Computed values

orthorhombic SiO2 (Pna2_1), (010) surface plane, 10.6 Å film by GGA-PBE → IP 8.03 eV; vs measured: SiO2 (amorphous): ionisation energy = 9.4 eV
rutile HfO2 (P42/mnm), (100) surface, 4.8 Å film by GGA-PBE → IP 7.53 eV